rev-vdW-DF2 gives Sb2O3 (space group Pmmn) a ΔE (vs. Pccn phase) of 178.8 meV/atom.